Simulation summary

1. Fm-3m LiF(100) on P-3m1 MgAl2C2(0001): r²SCAN+rVV10 with HSE06 band edges VBM of the film relative to the substrate -6.70 eV, CBM of the film relative to the substrate 2.62 eV